First-principles data

## Ge jump along Si³⁺–(NH)_O–Ge_Si (Ge replacing Si⁴⁺) at the SiO2/Si(110) interface (model C, across, no. 3, θ(Si–O–Si) = 130°, strain ε = -6.0%)
PET-MAD (a learned potential) results
defect formation energy relative to the atom in c-Si: 4.54 eV
ΔE of the hop: -1.64 eV

## oxygen adsorbed on Mo(110) after dosing 1000 L O2 at 300 K
PET-MAD (a learned potential) results
ΔE_ads for the last O atoms to adsorb: -4.24 eV
average adsorption energy E_ads per oxygen adatom: -4.74 eV

## O* on the Rh monolayer of Rh/Ir/Ag(111) with +2% applied strain
the mean of r2SCAN and BEEF-vdW results
O adatom adsorption energy (1/4 ML): -2.49 eV
adsorption energy of oxygen on increasing the coverage from 1/4 to 1/2 ML: -1.97 eV
E_ads(O) from 1/2 to 1 ML: -1.57 eV
wavenumber of the perpendicular mode of adsorbed O at 1/4 ML: 368 cm-1
energy of interchanging the first and second layers of the O-covered surface: -0.15 eV per atom

## In for Si in the film (site 1, with 4 Ti and 2 Si as neighbours) at a contact of amorphous Ti0.50Si0.50 on Si, sample 16
a tunnelling model on r2SCAN (VASP, relaxed, spin orbit: False) results
log base 10 of the area-specific contact resistance in Ω cm²: -9.06

## Sb for Si in plane 2 (site 4, with 3 Ti and 3 Si as neighbours) at a contact of amorphous Ti0.50Si0.50 on Si, sample 14
PET-MAD (a learned potential, unrelaxed) results
E_seg (bulk → site): -0.185 eV

## O/Re/Ir/Re(0001) at +6% strain
the mean of r2SCAN and BEEF-vdW results
O adatom adsorption energy (1/4 ML): -3.88 eV
adsorption energy of oxygen on increasing the coverage from 1/4 to 1/2 ML: -3.63 eV
E_ads(O) from 1/2 to 1 ML: -3.31 eV
Δφ(θ = 1/4 ML): 0.02 eV
wavenumber of the perpendicular mode of adsorbed O at 1/4 ML: 470 cm-1
energy of interchanging the first and second layers of the O-covered surface: 0.42 eV per atom

## P migration along the Si⁰–Si²⁺–O path at the Si(001)/SiO2 interface under -11.0% strain (model A, entry 20, Si–Si distance 2.36 Å, Si–O–Si angle 139°)
PET-MAD (a learned potential) results
defect formation energy relative to the atom in c-Si: 2.41 eV
ΔE of the hop: -0.938 eV

## insertion CClBr + H3Si–GeH3 → H3Si–CClBr–GeH3
OrbMol (a learned potential, on PBE0 structures) results
ΔE‡ for insertion: 6.97 kJ mol⁻¹
reaction energy ΔE: -299.84 kJ mol⁻¹
ΔE_ST of the inserting species: 76.16 kJ mol⁻¹